First-principles data

Within r2SCAN meta-GGA, ZrIr2Pt [P4/mmm] is found to have a volume per atom of 16 Å^3/atom.
Within r2SCAN meta-GGA, SnIn7Ba2 [P-4m2] is found to have a formation energy from the elements of -0.5 eV/atom.
MnMg6O8 [Fm-3m] (-1% [001] uniaxial strain) was studied in vdW-DF-C09, where its largest atomic spin magnetic moment equals 2.727 μ_B.
Within OFR2, RaSrSTe [P2/m] (Pm order with 67% unlike pairs) (remark: doubtful: it includes the strain energy of another functional's geometry) is found to have a total energy with respect to the R3m-ordered phase of 38.72 meV atom⁻¹.
Within r2SCAN meta-GGA, AlGaMn2 [P4/mmm] (remark: doubtful) is found to have a volume per atom of 14 Å^3/atom.
Within DD-RSH-CAM, MgBaSeSO8 [R3] (pressure: 7.5 GPa) is found to have a calculated energy gap of 9.4 eV.
ReLaRb2N4 [I-4] was studied in r2SCAN meta-GGA, where its volume per atom equals 22 Å^3/atom.
Within HSE06 hybrid DFT, SnGe5SeTe5 [Cm] (+3% uniaxial strain along [001], other dimensions held) is found to have a calculated minimum direct energy gap of 0.985 eV.
Within vdW-DF3-opt2, Ca3BaS4 [Cmmm] (Cmmm atomic arrangement) is found to have a calculated energy gap of 2.1 eV.
Al2MnGe [Cmcm] (antiferromagnetic order between adjacent (001) planes) was studied in MS1, where its total magnetic moment per atom equals 0.0 μB per atom.
Al3Au3Zr2Sc [Amm2] (+1% biaxial strain parallel to (001)) was studied in DFT-LDA, where its electronic density of states near the Fermi level (within about 0.2 eV) equals 0.427 states/eV per atom, its total energy per atom referenced to zero strain equals 2.478 meV atom⁻¹ and its average in-plane stress (tensile positive) equals 2.129 GPa.
Within r2SCAN meta-GGA, ScBiTe3 [P-1] is found to have a volume per atom of 34 Å^3/atom.